monoclinic Ta2NbPO10 (Pm, monoclinic)
functional: DFT-PBE
average P-site bond length (5 nearest neighbors): 1.734 angstrom